1. ordered Sn₀.₈₇₅Ge₀.₁₂₅ in No. 8, P = 6 GPa: PBEsol DOS within ~0.2 eV of E_F 0.077 states/eV per atom
2. Ti3Pd2 in I4/mmm: HSE12s DOS within ~0.2 eV of E_F 0.802 states/eV per atom
3. Cu₄Ni intermetallic in No. 12, in the unit cell of Cu₄Al: r2SCAN DOS within ~0.2 eV of E_F 0.440 states/eV per atom, Drude ħω_p (rms average over x, y and z) 6.467 eV, orientationally averaged ρλ figure of merit 7.961 10⁻¹⁶ Ω m²
4. Ta₃Pd intermetallic in No. 65: LAK DOS within ~0.2 eV of E_F 0.902 states/eV per atom, Fermi velocity averaged over the Fermi surface 4.083 10⁵ m/s
5. Hf2PbN in P63/mmc: PBEsol DOS within ~0.2 eV of E_F 0.402 states/eV per atom, shear modulus (VRH average) 68.42 GPa, E_VRH 178.1 GPa, elastic constant C11 237.3 GPa, elastic constant C12 95.71 GPa, elastic constant C13 112.5 GPa
6. YMn₂Cd intermetallic in No. 160: PBEsol (remark: doubtful) DOS within ~0.2 eV of E_F 0.985 states/eV per atom, Fermi velocity averaged over the Fermi surface 2.099 10⁵ m/s, spin polarization near the Fermi level -19.08 %, shear modulus (VRH average) 24.64 GPa, E_VRH 63.98 GPa, elastic constant C11 88.05 GPa
7. Zr₂NbN₃ (zirconium niobium nitride) in No. 71: vdW-DF-C09 DOS within ~0.2 eV of E_F 0.346 states/eV per atom
8. LiMgPtSn in F-43m: LDA DOS within ~0.2 eV of E_F 0.264 states/eV per atom, Fermi velocity averaged over the Fermi surface 9.881 10⁵ m/s